Calculated properties

Formula; Symmetry; Case; Functional; Remark; ΔE relative to the R32 ordered structure (75% unlike pairs) [meV/atom]
InAlO3; R3; -; r²SCAN; doubtful: it includes the strain energy of another functional's geometry; 0.882
scandium orthoaluminate; R3; R3-type order, 50% pairs of dissimilar atoms; PBEsol; -; -8.016
GaAlO3; R-3; R-3-type order, 38% pairs of dissimilar atoms; PBEsol; -; -3.076